First-principles data

With r2SCAN+rVV10, we obtain for Tb2OBr3 (C2/m) a κph,a (300 K, r2SCAN BTE) of 1.05 W/m-K, a r2SCAN lattice thermal conductivity κL in the b direction at 300 K from the phonon Boltzmann equation of 4.60 W/m-K, a κL along c at 300 K (r2SCAN-BTE) of 1.51 W/m-K, a phonon mean free path at 50% cumulative lattice thermal conductivity at 300 K (BTE, r2SCAN) of 21.4 nm, a directionally averaged lattice thermal conductivity κl at 300 K for a monoisotopic composition (Peierls–Boltzmann equation, r2SCAN) of 2.67 W/m-K and a four-phonon contribution to the total scattering rate of heat-carrying phonons at 300 K (BTE, r2SCAN) of 5.5 %.
Calculations on Fe2SiO4 (Pnma) with r2SCAN+U yield a net magnetization of 0.00 T and a min(E_non-FM) − EFM of -15 meV per magnetic atom.
With r2SCAN+rVV10, we obtain for BiSbS4 (C2/m) a calculated bandgap energy of 1.24 eV.
With anisotropic Eliashberg theory in r2SCAN, we obtain for TaNb4Cd5 (Amm2) a Tc (anisotropic Eliashberg, r2SCAN) of 6.2 K.
Calculations on AsSe (Cmcm) with rev-vdW-DF2 yield a total magnetic moment per atom of 0.00 μ_B/atom.
Calculations on CdTl2SiTe4 (I-42m) (temperature: 600, bands: hse06, carriers: electrons, doping: 19) with AMSET without the carriers' screening of phonons (r2SCAN's bands fitted to HSE06's, with spin-orbit coupling) yield an AMSET thermopower at n = 10¹⁹ cm⁻³ and T = 600 K of -355 uV/K, a maximum n-type power factor at 600 K (AMSET) of 6.9 μW/(cm K²), a maximum n-type power factor along the best axis at 600 K (AMSET) of 9.0 μW/(cm K²), an n-type power factor anisotropy at 600 K (AMSET, best-axis peak over worst-axis value at the same doping) of 1.6 and a peak n-type ZT at 600 K with an assumed lattice thermal conductivity of 0.28.
Calculations on Zn8Zr7TiN16 (Pm) with r2SCAN yield an ε_inf of 6.75, a lowest optical phonon frequency at Γ of 68 1/cm, a highest Γ-point phonon frequency including LO–TO splitting of 761 1/cm and a mean polar phonon frequency of 300 1/cm.
With HSE06, we obtain for BPH4 (P31) a calculated Eg^dir of 6.63 eV.
Calculations on PbGeTe2 (R3m) with r2SCAN+rVV10 yield a density of 7.28 g/cm3, an E_hull (compound itself excluded from the hull) of 45 meV/atom and a cohesion energy of 3.26 eV per atom.
Calculations on RuAs4 (P-1) with r2SCAN+rVV10 yield a mean atomic volume of 18.9 Å3/atom.
With G₀W₀@r2SCAN, we obtain for monoclinic Dy2O3 (remark: 4f levels left out) a calculated minimum direct G0W0 band gap without excitonic effects of 6.49 eV.
With Boltzmann equation in PET-MAD, on a structure that the potential relaxed and DFT didn't, we obtain for Zn4CuO5 (I-4) (temperature: 300) a mean lattice thermal conductivity κL at 300 K (BTE, machine learning potential) of 7.17 W/m-K, a κL along the highest-κL direction (BTE, MLIP, 300 K) of 7.32 W/m-K, a lowest principal lattice thermal conductivity (LTC) at 300 K from a phonon BTE calculation with a machine learning potential (MLP) of 6.87 W/m-K, a κph anisotropy ratio (max/min, 300 K, MLFF + BTE) of 1.07, a directionally averaged lattice thermal conductivity κL of the isotopically pure crystal at 300 K from the phonon BTE with an ML potential of 7.29 W/m-K and a MLIP-predicted mean relative line width of the phonon modes at 300 K from the Peierls-Boltzmann equation of 2.00 %.